In on Sn's site next to Nb on Sn's site in rutile SnO2 in P42/mnm (charge +1, spin 1/2, about Cs symmetry, nucleus: Nb with 6 O at 1.90 to 2.05 Å, part of the defect, 5.02 Å from the atom with the most spin) was studied in HSE06 (remark: not checked against measurements), where its ⁹³Nb quadrupolar coupling constant (CQ) equals 36.2 MHz and its EFG asymmetry parameter η equals 0.43.